crystal	symmetry	method	result
CaBi2GaO6	R3	r2SCAN	number of 4p electrons per gallium atom in filled states 0.7; DOS-weighted average of E − E_VBM over occupied Ga 4p states -4.12 eV; number of 2p electrons per oxygen atom in filled states 5.0; DOS-weighted average of E − E_VBM over occupied O 2p states -2.85 eV
La₈CN₃	No. 12	r2SCAN+rVV10	number of 5d electrons per lanthanum atom in filled states 1.9; occupied La 5d band centre relative to E_F -1.82 eV; number of 4f electrons per lanthanum atom in filled states 0.2; occupied La 4f band centre relative to E_F -1.98 eV; number of 2p electrons per carbon atom in filled states 2.9; occupied C 2p band centre relative to E_F -2.13 eV
rubidium metaphosphate	No. 62	r2SCAN	number of 4p electrons per rubidium atom in filled states 6.0; DOS-weighted average of E − E_VBM over occupied Rb 4p states -8.10 eV; number of 3p electrons per phosphorus atom in filled states 1.2; DOS-weighted average of E − E_VBM over occupied P 3p states -5.32 eV; number of 2p electrons per oxygen atom in filled states 5.1; DOS-weighted average of E − E_VBM over occupied O 2p states -2.56 eV
Fe₃Ni₂Pd₂	No. 65	r2SCAN	number of 3d electrons per iron atom in filled states 6.5; occupied Fe 3d band centre relative to E_F -3.36 eV; number of 3d electrons per nickel atom in filled states 8.8; occupied Ni 3d band centre relative to E_F -2.36 eV; number of 4d electrons per palladium atom in filled states 9.3; occupied Pd 4d band centre relative to E_F -3.51 eV
Fr₂KInSb₂	No. 72	r2SCAN+rVV10	number of 3p electrons per potassium atom in filled states 6.0; DOS-weighted average of E − E_VBM over occupied K 3p states -14.66 eV; number of 5s electrons per indium atom in filled states 1.2; DOS-weighted average of E − E_VBM over occupied In 5s states -5.18 eV; number of 5p electrons per indium atom in filled states 1.9; number of 5s electrons per antimony atom in filled states 1.7
matlockite-type lead fluorobromide	-	r2SCAN	number of 2p electrons per fluorine atom in filled states 5.6; DOS-weighted average of E − E_VBM over occupied F 2p states -3.70 eV
AgCu2TiS4	I-42m	r2SCAN	number of 3p electrons per sulfur atom in filled states 4.8; occupied S 3p band centre relative to E_F -3.23 eV
MnIn2Se3S	P1	r2SCAN+rVV10	number of 3d electrons per manganese atom in filled states 5.3; DOS-weighted average of E − E_VBM over occupied Mn 3d states -2.56 eV; number of 5s electrons per indium atom in filled states 1.0; DOS-weighted average of E − E_VBM over occupied In 5s states -6.16 eV; number of 5p electrons per indium atom in filled states 1.6; number of 4p electrons per selenium atom in filled states 4.6
Y₂Mo₄Ga₃C₃	No. 15	r2SCAN	number of 4p electrons per gallium atom in filled states 2.3; occupied Ga 4p band centre relative to E_F -3.20 eV; number of 2p electrons per carbon atom in filled states 3.1; occupied C 2p band centre relative to E_F -4.60 eV
C₁₁H₁₁NO₄	No. 2	r2SCAN+rVV10	number of 2p electrons per nitrogen atom in filled states 3.5; DOS-weighted average of E − E_VBM over occupied N 2p states -7.00 eV
C₁₀H₁₈N₂O₆	No. 4	r2SCAN+rVV10	number of 2p electrons per carbon atom in filled states 2.6; DOS-weighted average of E − E_VBM over occupied C 2p states -4.68 eV; number of 1s electrons per hydrogen atom in filled states 0.6; DOS-weighted average of E − E_VBM over occupied H 1s states -5.45 eV; number of 2p electrons per oxygen atom in filled states 4.7; DOS-weighted average of E − E_VBM over occupied O 2p states -2.75 eV
In₂CrF₅	No. 12	r2SCAN+U+rVV10	number of 5s electrons per indium atom in filled states 1.7; DOS-weighted average of E − E_VBM over occupied In 5s states -2.18 eV; number of 5p electrons per indium atom in filled states 0.6; DOS-weighted average of E − E_VBM over occupied In 5p states -4.06 eV; number of 3d electrons per chromium atom in filled states 3.9; DOS-weighted average of E − E_VBM over occupied Cr 3d states -3.70 eV
6H-Ba₃EuRu₂O₉	-	r2SCAN	number of 5p electrons per barium atom in filled states 5.9; occupied Ba 5p band centre relative to E_F -12.68 eV; number of 5d electrons per europium atom in filled states 1.3; occupied Eu 5d band centre relative to E_F -4.09 eV; number of 4f electrons per europium atom in filled states 6.3; occupied Eu 4f band centre relative to E_F -0.84 eV
Nb₂V₃P₂	No. 12	r2SCAN	number of 4d electrons per niobium atom in filled states 4.4; occupied Nb 4d band centre relative to E_F -2.53 eV; number of 3d electrons per vanadium atom in filled states 4.0; occupied V 3d band centre relative to E_F -2.01 eV; number of 3p electrons per phosphorus atom in filled states 3.6; occupied P 3p band centre relative to E_F -5.14 eV
Rb₃CdNp₂O₉	No. 156	r2SCAN+U	number of 5f electrons per neptunium atom in filled states 3.5; DOS-weighted average of E − E_VBM over occupied Np 5f states -1.83 eV; number of 2p electrons per oxygen atom in filled states 4.7; DOS-weighted average of E − E_VBM over occupied O 2p states -1.99 eV
Mn₃In₂Sb₃O₁₄	No. 12	r2SCAN+U	number of 5s electrons per antimony atom in filled states 0.6; DOS-weighted average of E − E_VBM over occupied Sb 5s states -9.56 eV; number of 5p electrons per antimony atom in filled states 1.0; DOS-weighted average of E − E_VBM over occupied Sb 5p states -6.21 eV; number of 2p electrons per oxygen atom in filled states 5.1; DOS-weighted average of E − E_VBM over occupied O 2p states -3.84 eV
Ag₄TeF₁₀	No. 87	r2SCAN	number of 4d electrons per silver atom in filled states 9.6; occupied Ag 4d band centre relative to E_F -1.75 eV; number of 5s electrons per tellurium atom in filled states 1.8; occupied Te 5s band centre relative to E_F -8.88 eV; number of 5p electrons per tellurium atom in filled states 1.4; occupied Te 5p band centre relative to E_F -6.24 eV
Zr₃Cu	No. 123	r2SCAN	number of 4d electrons per zirconium atom in filled states 3.1; occupied Zr 4d band centre relative to E_F -1.57 eV; number of 3d electrons per copper atom in filled states 9.7; occupied Cu 3d band centre relative to E_F -3.49 eV
C₁₄H₈I₂N₄	No. 14	r2SCAN+rVV10	number of 2p electrons per carbon atom in filled states 2.6; DOS-weighted average of E − E_VBM over occupied C 2p states -4.93 eV; number of 1s electrons per hydrogen atom in filled states 0.7; DOS-weighted average of E − E_VBM over occupied H 1s states -6.39 eV; number of 2p electrons per nitrogen atom in filled states 3.5; DOS-weighted average of E − E_VBM over occupied N 2p states -3.97 eV
C₁₀H₁₆F₆N₁₀O₂Si	No. 2	r2SCAN+rVV10	number of 2p electrons per nitrogen atom in filled states 3.7; DOS-weighted average of E − E_VBM over occupied N 2p states -5.09 eV; number of 1s electrons per hydrogen atom in filled states 0.5; DOS-weighted average of E − E_VBM over occupied H 1s states -7.24 eV; number of 2p electrons per fluorine atom in filled states 5.7; DOS-weighted average of E − E_VBM over occupied F 2p states -3.79 eV
Zr2Cr3Mn	C2/m	r2SCAN	number of 4d electrons per zirconium atom in filled states 3.1; occupied Zr 4d band centre relative to E_F -1.70 eV; number of 3d electrons per chromium atom in filled states 5.0; occupied Cr 3d band centre relative to E_F -1.93 eV; number of 3d electrons per manganese atom in filled states 5.6; occupied Mn 3d band centre relative to E_F -2.65 eV
Sc₄RhInGa₂	No. 166	r2SCAN	number of 5p electrons per indium atom in filled states 2.4; occupied In 5p band centre relative to E_F -2.95 eV; number of 4s electrons per gallium atom in filled states 1.2; occupied Ga 4s band centre relative to E_F -6.80 eV; number of 4p electrons per gallium atom in filled states 2.5; occupied Ga 4p band centre relative to E_F -2.68 eV
LaTh₄Se₅	No. 12	r2SCAN+rVV10	number of 5d electrons per lanthanum atom in filled states 2.2; number of 4f electrons per lanthanum atom in filled states 0.2; occupied La 4f band centre relative to E_F -1.95 eV; number of 6d electrons per thorium atom in filled states 2.8; number of 5f electrons per thorium atom in filled states 0.6; occupied Th 5f band centre relative to E_F -1.89 eV
Mn₂Ir₅GeB₂	No. 127	r2SCAN	number of 4p electrons per germanium atom in filled states 2.9; occupied Ge 4p band centre relative to E_F -5.66 eV; number of 2p electrons per boron atom in filled states 2.6; occupied B 2p band centre relative to E_F -5.94 eV